Σ53 (6-41)[11-2] symmetric tilt grain boundary in diamond-cubic Si
functional: hybrid DFT (HSE06)
remark: from thin grains and few k-points, so it can be tenths of an eV off; may depend on the cell's size
calculated energy gap: 1.43 eV
energy of the highest occupied state relative to the bulk valence-band top: -0.04 eV
lowest empty level relative to the bulk CBM: 0.25 eV

free-standing monolayer MoSi2N4
functional: hybrid DFT (HSE06)
calculated band gap energy: 2.28 eV

Σ83 (119)[1-10] symmetric tilt grain boundary in diamond-cubic C
functional: hybrid DFT (HSE06)
remark: from thin grains and few k-points, so it can be tenths of an eV off; a lower structure may exist
calculated energy gap: 5.52 eV
energy of the highest occupied state relative to the bulk valence-band top: -0.33 eV
lowest empty level relative to the bulk CBM: -0.16 eV

GaN (space group P63mc), wurtzite structure, in biaxial tension in (0001), equal strains in the plane, free along its normal
functional: HSE06 on r²SCAN geometries
remark: on a coarse k-mesh that may miss the band edges
band-gap energy at the highest point of the r2SCAN stress–strain curve: 1.45 eV

AlN (space group #186), ordered alloy formed by replacing 1 out of every 8 N atoms with Si, wurtzite-type, uncharged Al8N7Si cell in space group P3m1, under pure shear stress along [-12-10] on (10-10), remaining stresses relaxed
functional: DFT (r2SCAN)
remark: on a k-mesh that may miss the band edges
calculated E_LUMO − E_HOMO (shear strain = 0%, zero if carrier-doped by the guest): 0.00 eV
calculated E_LUMO − E_HOMO (shear strain = 1.4%, zero if carrier-doped by the guest): 0.00 eV
calculated E_LUMO − E_HOMO (shear strain = 3.5%, zero if carrier-doped by the guest): 0.00 eV
calculated E_LUMO − E_HOMO (shear strain = 7%, zero if carrier-doped by the guest): 0.00 eV
calculated E_LUMO − E_HOMO (shear strain = 10.5%, zero if carrier-doped by the guest): 0.00 eV
calculated E_LUMO − E_HOMO (shear strain = 14%, zero if carrier-doped by the guest): 0.00 eV

(103) twin boundary in the monoclinic phase of HfO2
functional: DFT (r2SCAN)
remark: from thin grains and few k-points, so it can be tenths of an eV off; the two grains' band edges are offset, which narrows the gap; a lower structure may exist; may depend on the cell's size
calculated energy gap: 4.63 eV

[010](201) symmetrical tilt boundary in rutile-type SnO2
functional: hybrid DFT (HSE06)
remark: from thin grains and few k-points, so it can be tenths of an eV off; the two grains' band edges are offset, which narrows the gap; may depend on the cell's size
calculated energy gap: 2.64 eV
energy of the highest occupied state relative to the bulk valence-band top: -0.01 eV
lowest empty level relative to the bulk CBM: -0.21 eV

the (-312) twin boundary in β-Ga2O3
functional: hybrid DFT (HSE06)
remark: from thin grains and few k-points, so it can be tenths of an eV off; the two grains' band edges are offset, which narrows the gap; a lower structure may exist
calculated energy gap: 3.70 eV
energy of the highest occupied state relative to the bulk valence-band top: -0.02 eV
lowest empty level relative to the bulk CBM: -0.13 eV

the Σ3 (771)/(113)[1-10] asymmetric tilt grain boundary in rock-salt MgO
functional: hybrid DFT (HSE06)
remark: from thin grains and few k-points, so it can be tenths of an eV off; the two grains' band edges are offset, which narrows the gap
calculated energy gap: 4.31 eV
energy of the highest occupied state relative to the bulk valence-band top: 0.64 eV
lowest empty level relative to the bulk CBM: -1.27 eV

Ge (space group Fd-3m), ordered alloy with Si on 1 of 8 Ge sites, neutral Ge7Si cell of symmetry P-43m, in shear on (111) along [11-2], other stresses relaxed
functional: HSE06 on r²SCAN geometries
remark: on a coarse k-mesh that may miss the band edges
E_g at the highest stress reached in r2SCAN (highest filled to lowest empty state, 0 if the impurity supplies carriers): 0.00 eV

BaTiO3 (space group #99), tetragonal perovskite structure, in tension along [110], other stresses relaxed
functional: DFT (r2SCAN)
remark: in r2SCAN the structure is unstable, or nearly so, even before it's strained; on a k-mesh that may miss the band edges
calculated band gap at 12.5% tensile strain: 1.62 eV
calculated band gap at 15% tensile strain: 1.42 eV
calculated band gap at 17.5% tensile strain: 1.23 eV
calculated band gap at 20% tensile strain: 1.05 eV
calculated band gap at 22.5% tensile strain: 0.88 eV
calculated band gap at 25% tensile strain: 0.72 eV

(10-11) twin boundary in corundum Al2O3
functional: hybrid DFT (HSE06)
remark: from thin grains and few k-points, so it can be tenths of an eV off; the two grains' band edges are offset, which narrows the gap; a lower structure may exist
calculated energy gap: 7.55 eV
energy of the highest occupied state relative to the bulk valence-band top: 0.33 eV
lowest empty level relative to the bulk CBM: -0.17 eV